ScFeRu2 in Fm-3m; r2SCAN; calculated density 8.64 g/cm^3; cohesive energy 5.52 eV/atom; N(EF) 0.618 per eV per atom
HfPtSi in Pnma; r2SCAN; calculated density 13.89 g/cm^3; cohesive energy 6.73 eV/atom; N(EF) 0.07 per eV per atom
V2Os5AlB2 in P4/mbm, #127; PBE; calculated density 14.65 g/cm^3; cohesive energy 7.16 eV/atom; N(EF) 0.63 per eV per atom
BeC2N4H2 in I-4, #82; PBE; calculated density 0.65 g/cm^3; cohesive energy 5.23 eV/atom
beta-MnS in F-43m, #216; r2SCAN; calculated density 3.40 g/cm^3; cohesive energy 4.21 eV/atom; vs experimental value: density 3.3 g/cm³ (β); MnS (phase not stated): cohesive energy 185 kcal/mol (four-coordinate structure)
TlVCl3 in P63/mmc, #194; r2SCAN+U; calculated density 4.74 g/cm^3
P3N3Br6Cl2 in Cm, #8; r2SCAN+D4; calculated density 2.92 g/cm^3; energy above the convex hull of competing phases 82 meV per atom
K9Cu2As4 in R-3m, #166; PBE; calculated density 2.53 g/cm^3; energy above the convex hull of competing phases 14 meV per atom; cohesive energy 2.13 eV/atom
SrMnSb2 in Pnma, #62; r2SCAN+rVV10; calculated density 5.73 g/cm^3; energy above the convex hull of competing phases -47 meV per atom; cohesive energy 3.52 eV/atom; N(EF) 0.01 per eV per atom
Zn2In2S5 in R3m, #160; r2SCAN+rVV10; calculated density 4.41 g/cm^3; energy above the convex hull of competing phases 86 meV per atom; cohesive energy 3.45 eV/atom
TiNiSi-type TiPtGe; r2SCAN; calculated density 11.22 g/cm^3; energy above the convex hull of competing phases 131 meV per atom; cohesive energy 5.59 eV/atom; N(EF) 0.12 per eV per atom
Bi2GaO4Br in P4/nbm, #125; r2SCAN+rVV10; calculated density 8.09 g/cm^3; energy above the convex hull of competing phases 52 meV per atom; cohesive energy 4.17 eV/atom